Task: estimate the r2SCAN with HSE06 band edges result for Nb₃Te on silicon(001) (remark: this method failed its lab check).
Answer: n-type barrier height 0.48 eV and p-type barrier height 0.64 eV

Task: estimate the r2SCAN+rVV10 result for I4/mmm In(101) on R-3 NiTiO3(0001) (remark: this method failed a lab check: work of separation).
Answer: work of interfacial separation 1.06 J/m²

Task: estimate the r2SCAN+rVV10 result for a platinum diselenide (0001) [P-3m1]/silver indium telluride (001) [I-42d] junction.
Answer: shortest nearest-neighbour distance across the interface 3.27 Å and dipole potential step across the interface 0.15 eV

Q: What does r2SCAN+rVV10 give for copper aluminum diselenide (101) [I-42d] deposited on copper indium diselenide (101) [I-42d], fit 2 (remark: this method missed its lab check)?
A: The valence band discontinuity ΔEv (positive if higher in CuAlSe₂) is -0.34 eV and the conduction band discontinuity ΔEc (positive if higher in CuAlSe₂) is 1.16 eV.

Q: What does r2SCAN give for a largely disordered AuTl electrode on hafnium oxide, with 2 interfacial O atoms per nm² (remark: a learned potential made the glass)?
A: The work function of the separated electrode is 4.365 eV and the W_sep (unrelaxed) is 1.728 J/m².

Q: What does r2SCAN+rVV10 give for P63/mmc Ru(0001) on Fm-3m NdSb(100)?
A: The work of interfacial separation is 2.54 J/m², the shortest nearest-neighbour distance across the interface is 2.70 Å and the junction contact potential is 1.22 eV.

Q: What does r2SCAN+rVV10 give for a SrSn(010) [Cmcm]/terbium(10-11) [P6₃/mmc] junction?
A: The work of interfacial separation is 1.26 J/m², the shortest nearest-neighbour distance across the interface is 3.11 Å and the junction contact potential is -1.09 eV.

Task: estimate the r2SCAN+rVV10 with HSE06 band edges result for zirconium monosilicide (010) [Cmcm] on top of InGaP₂(001) [P-4m2] [zincblende (100)] (remark: this method failed a lab check: a barrier's change between two metals on one substrate).
Answer: n-type barrier height 0.80 eV and p-type barrier height 0.98 eV

Task: estimate the r2SCAN with hybrid band edges result for the Ga₀.₈Sc₀.₂O₁.₀₉N₀.₂₇–gallium nitride interface (remark: a learned potential made the glass).
Answer: valence band offset (barrier for holes from GaN into Ga₀.₈Sc₀.₂O₁.₀₉N₀.₂₇) 0.408 eV

Q: What does r2SCAN+rVV10 give for In2Se3-up/bismuth triiodide bilayer?
A: The binding energy Eb is 10.63 meV/Å^2, the d_interlayer is 3.594 Å and the interlayer dipole step is 0.091 eV.

Task: estimate the r2SCAN with HSE06 band edges result for Ga3V on amorphous HfSiO4 (remark: a learned potential made the glass; doubtful).
Answer: p-type barrier height 4.639 eV

Q: What does r2SCAN+rVV10 give for nickel monoaluminide (110)/B-ended ditungsten boride (001) (CuAl2 structure)?
A: The work of separation (WoS) is 3.59 J/m², the effective work of adhesion min(W_sep, 2γ_metal) is 3.59 J/m², the wetting angle θ is 37 degrees and the vertical distance across the interface is 1.58 Å.

Q: What does r2SCAN give for largely disordered CuTi on amorphous HfO2 with 2 O/nm² between them (remark: a learned potential made the glass)?
A: The work function of the separated electrode is 3.886 eV and the W_sep (unrelaxed) is 3.712 J/m².

Q: What does r2SCAN+rVV10 give for a titanium ditelluride (0001) [P-3m1]/scandium oxide (110) [Ia-3] junction?
A: The shortest nearest-neighbour distance across the interface is 3.03 Å and the dipole potential step across the interface is 0.24 eV.

Q: What does r2SCAN+rVV10 with HSE06 band edges give for silver(111)/magnesium fluoride (110) (rutile structure)?
A: The n-type barrier height is 2.84 eV.

Q: What does r2SCAN+rVV10 give for a tantalum nitride (10-11) [P-62m]/zirconium disilicide (010) [Cmcm] junction?
A: The work of interfacial separation is 3.66 J/m², the shortest nearest-neighbour distance across the interface is 1.75 Å and the junction contact potential is -1.33 eV.

Q: What does HSE06 give for an interfacial In_Ge or In_Si defect in the Ge/Si(001) heterostructure (sheet concentration of 1.69×10¹⁴ atoms/cm²)?
A: The segregation energy from bulk Si is -0.58 eV, the segregation energy from bulk Ge is 0.07 eV and the partition energy ΔE_part (in Ge relative to in Si) is -0.65 eV.

Task: estimate the r2SCAN+rVV10 result for P-4m2 Ga2AsP(100) [zincblende (110)] on P-4m2 AlGaAs2(100) [zincblende (110)].
Answer: work of separation (WoS) 2.03 J/m², smallest atom-to-atom distance between the two slabs 2.38 Å and potential energy step across the interfacial dipole layer 0.11 eV

Task: estimate the r2SCAN+rVV10 with HSE06 band edges result for magnesium(0001)/antimony trioxide (100) (valentinite structure).
Answer: n-type barrier height 0.58 eV

Q: What does r2SCAN+rVV10 give for P6/mmm YCo5(0001) on Cmce Ga(001)?
A: The work of interfacial separation is 3.42 J/m², the shortest nearest-neighbour distance across the interface is 2.42 Å and the junction contact potential is 0.07 eV.

Task: estimate the HSE06 + SOC result for the junction between In₀.₅₆₂₅Al₀.₂₅Ga₀.₁₈₇₅As and indium phosphide, strained to InP (001).
Answer: conduction band discontinuity ΔEc (positive if higher in InP) 0.080 eV, valence band discontinuity ΔEv (positive if higher in In₀.₅₆₂₅Al₀.₂₅Ga₀.₁₈₇₅As) 0.322 eV, theoretical band gap of In₀.₅₆₂₅Al₀.₂₅Ga₀.₁₈₇₅As 0.981 eV and theoretical band gap of InP 1.384 eV

Task: estimate the r2SCAN+rVV10 result for a magnesium tantalate (100) [P4₂/mnm]/lanthanum fluorosulfide (001) [P4/nmm] junction.
Answer: work of interfacial separation 0.85 J/m², shortest nearest-neighbour distance across the interface 2.24 Å and dipole potential step across the interface 0.70 eV

Q: What does r2SCAN+rVV10 with HSE06 band edges give for Pn-3m Ag2O(110) on P-43m Cu3VSe4(110)?
A: The valence band discontinuity ΔEv (positive if higher in Ag₂O) is 0.31 eV and the conduction band discontinuity ΔEc (positive if higher in Ag₂O) is -0.36 eV.

Task: estimate the r2SCAN result for PdCu₃ on indium phosphide (110).
Answer: interfacial energy 0.61 J/m²